Simulation summary

Crystal, Symmetry, Method, Remark, E_f [eV/atom]
Sn2CGe, R3m, optB88-vdW, doubtful: it includes the strain energy of another functional's geometry, 0.63